AsSeCl (space group P63mc, no. 186) was studied in LDA (VWN), where its computed Eg equals 0.99 eV.
GeZr4S3Se7 (space group P3m1) was studied in vdW-DF2, where its computed Eg equals 0.00 eV.